We ran r²SCAN on Ga6Ti10C (No. 162) and found that its logarithmic volume derivative of the magnetic moment is 1.89 and its incompressibility K is 130 GPa. When C16H12BrNO3 (No. 4) is calculated with r2SCAN+rVV10, the formation energy is -0.16 eV per atom. We ran r²SCAN on ZnRh2YCa (No. 44) and found that its ε_2^inter(0.5 eV) is 38, its ε_2^inter(0.75 eV) is 33, its ε_2^inter(1 eV) is 30, its ε_2^inter(1.25 eV) is 20, its ε_2^inter(1.5 eV) is 17 and its ε_2^inter(2 eV) is 15. When Zn2NF (I-42d) is calculated with HSE, the calculated VBM–CBM gap is 2.35 eV. In the lab, Zn2NF (phase not stated) shows a band gap of 2.8 eV. We ran r²SCAN on NiCrV6 (No. 65) and found that its real part of the relative permittivity at 633 nm is -6.3 and its dielectric loss factor ε″ at 633 nm wavelength is 29. When Ga2Tl3LiI6 (No. 12) is calculated with r2SCAN+rVV10, the average volume per atom is 36.6 Å³ per atom. When PtBa3S2 (No. 71) is calculated with r2SCAN+rVV10, the average Ba Bader charge is 1.41 e, the average Pt Bader charge is -1.33 e and the average S Bader charge is -1.45 e. When Fe(H2PO2)3 (R-3) is calculated with r2SCAN+rVV10, the electric field gradient V_zz at P is -2.72 ×10²¹ V/m² and the phosphorus electric field gradient (EFG) asymmetry parameter is 0.52. When Al2WO6 (P42/mnm) is calculated with HSE, the calculated smallest direct gap is 3.05 eV, the calculated band gap including spin-orbit coupling is 3.04 eV and the calculated lowest direct bandgap including spin-orbit interaction is 3.04 eV. When Co9TbSi4 (No. 140) is calculated with r²SCAN, the absorption cross section per unit volume of a small sphere in water from 400 to 700 nm is 17 μm²/μm³ and the absorption cross section per unit volume of a small sphere in water from 700 to 1350 nm is 5.0 μm²/μm³. When RhSrPF (No. 129) is calculated with r²SCAN, the rhodium site moment is 0.29 Bohr magnetons. When SnAg5Sr6 (No. 65) is calculated with r²SCAN, the ε_2^inter(3 eV) is 6.1 and the ε_2^inter(5 eV) is 3.8. We ran r²SCAN on Ga6TiSc5 (No. 12) and found that its average Sc Bader charge is 1.32 e, its average Ti Bader charge is 0.96 e and its average Ga Bader charge is -1.26 e. We ran r2SCAN+rVV10 on BaAg2BiAs (P4/nmm) and found that its color coordinate L* is 68, its colour parameter a* is -2, its b* value is -7 and its colour coordinate C* (CIELAB) is 7. We ran r2SCAN+rVV10 on C12H12CuN2O2S (No. 2) and found that its energy above hull (E_hull) is 250 meV atom⁻¹, its cohesive energy (E_coh) is 4.87 eV per atom and its mass density is 1.69 g/cm³. We ran r2SCAN+rVV10 on ScAgSrTe3 (No. 11) and found that its average volume per atom is 29.3 Å³ per atom. When CsErCdTe3 (Cmcm) is calculated with r2SCAN+rVV10, the bulk/shear modulus ratio is 1.50, the v_l is 2.66 km/s, the sound velocity v_T (shear mode) is 1.58 km/s, the mean acoustic wave velocity is 1.75 km/s, the Θ_D is 157 K and the theoretical minimum κ_L is 0.29 W/mK. When Co3Fe (No. 139) is calculated with r²SCAN, the iron site moment is 2.87 Bohr magnetons. When Zn2Au2Y3Si4 (No. 71) is calculated with r²SCAN, the 4d-projected electron count per Y site in the occupied bands is 2.3, the Y 4d-band center vs. E_F (occupied states) is -2.48 eV, the 5d-projected electron count per Au site in the occupied bands is 9.6, the Au 5d-band center vs. E_F (occupied states) is -5.73 eV, the 3d-projected electron count per Zn site in the occupied bands is 9.9 and the Zn 3d-band center vs. E_F (occupied states) is -7.97 eV. We ran r²SCAN on Zr4Rh3Ge (Pm) and found that its reflectivity (450 nm) is 51 %, its reflectivity (550 nm) is 54 %, its reflectivity (633 nm) is 56 % and its reflectivity (650 nm) is 56 %. When Mn2AsO6 (No. 136) is calculated with r2SCAN+U, the color coordinate L* is 49, the colour parameter a* is -11, the b* value is 3 and the colour coordinate C* (CIELAB) is 11. When C10H12MnN2O8S2 (No. 14) is calculated with r2SCAN+rVV10, the stiffness coefficient c46 is 4.3 GPa. When Al2CuPt2CoTi2 (No. 115) is calculated with r²SCAN, the incompressibility is 184 GPa. We ran r2SCAN+rVV10 on Ba6P2Br3Cl (No. 12) and found that its electric field gradient V_zz at P is -0.79 ×10²¹ V/m², its phosphorus electric field gradient (EFG) asymmetry parameter is 0.91, its electric field gradient V_zz at Cl is -1.12 ×10²¹ V/m², its chlorine electric field gradient (EFG) asymmetry parameter is 0.22, its abs(C_Q) for Cl is 2.21 MHz and its highest-frequency Cl NQR line is 1.11 MHz.